[r²SCAN] YIrC (space group P42/mmc): electronic DOS at the Fermi energy = 0.39 per eV per atom
[r²SCAN] ZrAl2B28 (space group P1): hole effective mass at 20° from the b axis = 0.55 mₑ, effective mass of holes in a direction inclined at 11° to [101] = 2.1 mₑ, effective hole mass along a direction tilted 24° from the normal to the b–c plane = 4.5 mₑ
[r²SCAN] CuInGeS4 (space group I-4): principal EFG component V_zz at the Cu site = 0.45 ×10²¹ V/m², EFG asymmetry parameter η at the Cu site = 0.00, Cu quadrupolar coupling magnitude = 2.40 MHz, maximum copper nuclear quadrupole resonance (NQR) frequency = 1.20 MHz, principal EFG component V_zz at the In site = 1.73 ×10²¹ V/m², EFG asymmetry parameter η at the In site = 0.00
[r²SCAN] LaZrS3 (space group Cmcm): C_abs/V of a small sphere in water (400–700 nm) = 6.0 μm²/μm³, C_abs/V of a small sphere in water (700–1350 nm) = 11 μm²/μm³
[r2SCAN+rVV10] MgGa2Te4 (space group I-42m): hull distance = 19 meV atom⁻¹, atomization energy per atom = 3.11 eV/atom, D_calc = 5.05 g/cm³, E_form (SOC) = -0.546 eV/atom
[r²SCAN] Sm2CdGe2 (space group P4/mbm): Sm-5d N(E_F) per eV per Sm atom = 0.55, Cd-4d N(E_F) per eV per Cd atom = 0.012, Ge-4s N(E_F) per eV per Ge atom = 0.003, Ge-4p N(E_F) per eV per Ge atom = 0.16
[r2SCAN+U] Ce3NpO8 (space group R-3m): hull distance = 0.0 meV atom⁻¹, D_calc = 8.11 g/cm³
[r²SCAN] Na3GaH6 (space group Cmc21): density of states effective mass for electrons = 1.2 mₑ, CB effective density of states at 300 K = 3.4e+19 cm^-3, energy separation to the next conduction band = 0.34 eV, m_h = 2.3 mₑ, valence-band density-of-states effective mass = 5.5 mₑ, valence band effective density of states N_v at 300 K = 3.2e+20 cm^-3